La3Ni4P4O2 in I4/mmm (temperature: 1200) was studied in PET-MAD corrected by r2SCAN, where its difference between the highest and lowest linear thermal expansion coefficients along the crystallographic axes over 300–1200 K, from molecular dynamics with a DFT-corrected machine-learning potential equals 16.7 ppm/K.